Formula, Symmetry, System, Functional, Result, lab value
LaAgSb2, "P4/nmm, No. 129", -, DFT (r2SCAN), phonon energy ħω below which 50% of the resistivity ρ(77 K) arises 8.2 meV, -
ZnBeSe2, "Cm, No. 8", at T = 600 K, DFT (r2SCAN), lattice thermal conductivity (κ_l) along [100] 6.8 W/mK; b-axis lattice thermal conductivity 8.5 W/mK; lattice thermal conductivity along the c axis 6.7 W/mK, -
Nb2Ru3Sn2, "R3m, No. 160", at T = 300 K, DFT (r2SCAN), "intragrain lattice thermal conductivity along a for a grain size of 100 nm 6.4 W/mK; single-grain lattice thermal conductivity κ_l (b axis, 100 nm grain) 6.4 W/mK; κ_L along c in a single 100 nm grain 5.9 W/mK", -
Ca3Al2Si3O12, "Ia-3d, No. 230", -, hybrid DFT (HSE06), high-frequency dielectric constant 2.98; refraction index 1.73; birefringence δ 0.000; sub-bandgap reflectance 0.071; optical polarizability 19.7 Å³ per formula unit, "refractive index = 1.74 (grossular garnet, at 589 nm, natural mineral)"
Mg3BiSb, P21/m, -, r2SCAN+rVV10, maximum phonon frequency 304 cm-1; highest Γ-point LO phonon wavenumber 300 cm-1; first moment of the normalized phonon density of states 155 cm-1; Debye temperature Θ_D based on the mean phonon frequency ⟨ω⟩ 297 K; largest gap in the phonon spectrum 18 cm-1; vibrational zero-point energy 28.8 meV per atom, -
Ba2Ca2As2O, "I4/mmm, No. 139", at T = 600 K, r2SCAN+rVV10, "intragrain lattice thermal conductivity along a for a grain size of 100 nm 1.6 W/mK; single-grain lattice thermal conductivity κ_l (b axis, 100 nm grain) 1.6 W/mK; κ_L along c in a single 100 nm grain 0.69 W/mK", -
Na3FeO3, "P21/c, No. 14", at T = 300 K, r2SCAN+U, 50% quantile of the κ_L-weighted phonon frequency distribution for a 100 nm grain size 73 cm-1; 90% quantile of the κ_L-weighted phonon frequency distribution for a 100 nm grain size 203 cm-1, -
Ba4Ir3TaO12, "R-3m, No. 166", at T = 300 K, DFT (r2SCAN), lattice thermal conductivity (κ_l) along [100] 4.3 W/mK; b-axis lattice thermal conductivity 4.3 W/mK; lattice thermal conductivity along the c axis 5.3 W/mK, -